[r2SCAN] BaRu2O6 (10-11) in P-31m, trigonal: ionization potential = 5.4 eV
[r2SCAN] Y3GaO6 in Cmc21: ε_elec from r2SCAN = 3.84
[r2SCAN] CoIr2Te6 in C2/m, monoclinic: mass density = 9.08 g cm⁻³, decomposition energy ΔE_d (compound minus competing phases) = 38 meV per atom, cohesive energy = 3.87 eV per atom, electronic DOS g(E_F) = 0.54 per eV per atom
[r²SCAN+rVV10] Ag8PbCd3Si4Te8Se8 in C2, monoclinic: heat of formation = -0.3 eV per atom
[r²SCAN+U] Sr4Fe3O10 in I4/mmm: bulk modulus B_0 = 145 GPa
[PET-OMat, on slabs that it relaxed and DFT didn't] Zn2SnGeN4 in Pmn2_1, orthorhombic: mean surface energy γ of the equilibrium morphology, with slab geometries optimised by an ML potential alone = 1.31 J/m^2, surface area contribution of the main facet family to the equilibrium morphology (slabs optimised with an ML potential alone) = 34 %, Wulff shape flatness (slabs relaxed with an MLIP only) = 1.58, elongation ratio of the Wulff construction (ML-potential-relaxed slabs, no DFT relaxation) = 1.09, Wulff shape sphericity from slabs relaxed only with a machine-learned potential = 0.88
[r²SCAN+rVV10] VOBr (001) in Pmmn, orthorhombic: γ_surf = 0.1 J/m^2
[r2SCAN] Ta2MoIr in Fm-3m, cubic: net magnetization = 0.0 μB per atom
[r2SCAN] ordered ZnSe0.2S0.8 in I-4m2, tetragonal: heat of formation = -0.9 eV per atom
[r2SCAN] B1 TaC, dilute Si impurity: ΔH_sol(Si on C site) = 3.65 eV, E_sol(Si_C) at the solubility limit = 3.89 eV, Si_C defect relaxation volume ΔV_rel = 11.0 Å^3
[r2SCAN] LiNdTiO4 in P4/nmm, tetragonal: mass density = 5.22 g cm⁻³, decomposition energy ΔE_d (compound minus competing phases) = 14 meV per atom
[HSE06, as a correction to r²SCAN+rVV10] ZnC2Se2O6F6 (0001) in R-3, rhombohedral: ionization potential from the HSE06 hybrid functional = 8.09 eV, hybrid-functional (HSE06) electron affinity at the most stable facet = 2.38 eV
[HSE06] CaPdF4 in I4/mcm: calculated E_gap = 3.4 eV
[r2SCAN] Pt15Sc16WO56 in R-3m, rhombohedral: net magnetization = 0.0 μB per atom
[r2SCAN] ErMgNi in P-62m: atomic volume = 19 Å³ per atom
[a hydrogen-like model (on r²SCAN+rVV10's band mass)] In7AlAs8 in F-43m, Cd on Al's site (remark: a hydrogen-like estimate): acceptor energy level E_A measured from the top of the valence band = 0.04 eV, distance of the deepest charge transition level from the closer band edge = 0.04 eV